compound  symmetry  system  functional  result  expt.
Ti3NbAl2C2  P3m1  -  DFT-LDA  unit-cell parameter a 3.021 Å; unit-cell parameter c 13.61 Å; density 4.854 g cm⁻³; average nearest-neighbor distance ⟨dNN⟩ 2.276 Å  -
aluminum tantalate  P-4m2, tetragonal  external pressure of 8 GPa  GGA-PBE  unit-cell parameter a 3.383 Å; unit-cell parameter c 5.085 Å; density 7.757 g cm⁻³; average nearest-neighbor distance ⟨dNN⟩ 1.911 Å; d_min(O–first shell) 1.910 Å; longest O–X distance (X = first-shell neighbor) 1.913 Å  AlTaO4 (alumotantite, Pbcn) at ambient pressure: density 7.47 g/cm³
hexagonal potassium antimonide  -  external pressure of 1.5 GPa  r2SCAN meta-GGA  unit-cell parameter a 5.902 Å; unit-cell parameter c 10.40 Å; density 2.530 g cm⁻³; average nearest-neighbor distance ⟨dNN⟩ 3.426 Å; d_min(Sb–first shell) 3.407 Å; longest Sb–X distance (X = first-shell neighbor) 3.818 Å  K3Sb (Na3As type, P63/mmc) at ambient pressure: a = 6.025, c = 10.693 Å, density 2.35 g/cm³
Si2GeSn  R3m, rhombohedral  -  GGA-PBEsol  unit-cell parameter a 4.065 Å; unit-cell parameter c 20.12 Å; density 4.282 g cm⁻³; average nearest-neighbor distance ⟨dNN⟩ 2.450 Å  -